Calculated properties

With optB88-vdW, we obtain for Cs2MoBr6 (space group Fm-3m) a density of states within about 0.4 eV of the Fermi level of 0.430 states/eV per atom, a spin polarisation near the Fermi level of 99.59 % and a largest spin moment on one atom of 1.760 μB.

With DFT-LDA, we obtain for Li substituting for Zn in ZnSn2 (space group Fm-3m) (1 in 8) (remark: doubtful) a density of states within about 0.4 eV of the Fermi level of 0.320 states/eV per atom.

With GGA-PBEsol, we obtain for neutral vanadium on the tantalum site (site 2 of 3) in VTaC2 (space group P4mm) (48-atom cell) a density of states within about 0.4 eV of the Fermi level of 0.458 states/eV per atom.

Calculations on La3In5 (space group Cmcm) with r2SCAN+SOC yield a density of states within about 0.4 eV of the Fermi level of 0.685 states/eV per atom.

Calculations on CrIr3 (space group P6_3/mmc) with DFT-LDA yield a density of states within about 0.4 eV of the Fermi level of 0.870 states/eV per atom, a spin polarisation near the Fermi level of 14.51 % and a largest spin moment on one atom of 0.515 μB.

Calculations on Cr substituting for Fe (next to 4 Co, 4 Fe, 2 Ni and 2 Pt) in Fe4CoPtNi2 (space group Pmm2) (1 in 16) with r²SCAN (remark: doubtful: the cells may differ in a second way, such as a distortion that only some of them made, so their differences needn't come from the stated change) yield a density of states within about 0.4 eV of the Fermi level of 0.665 states/eV per atom and a spin polarisation near the Fermi level of -58.90 %.

With BLYP, we obtain for A15 Ti3Au a density of states within about 0.4 eV of the Fermi level of 1.146 states/eV per atom.

With vdW-DF3-opt2, we obtain for P_B in ditungsten boride (space group I4/mcm) (1 in 8) a density of states within about 0.4 eV of the Fermi level of 0.568 states/eV per atom.